Calculated properties

Compound	Symmetry	Theory	Volume [Å³/atom]
InAl3N2P2	P3m1	MS2	16.0